Q: What does DFT-r2SCAN give for CuPd2Fe(110) surface (P4/mmm, tetragonal) (thickness t = 7.7 Å)?
A: The net magnetization is 0.95 μB per atom.

Q: What does SevenNet-l3i5 (machine-learned potential) give for CuGeNO (Pmc2_1, orthorhombic)?
A: The formation enthalpy is -0.52 eV per atom.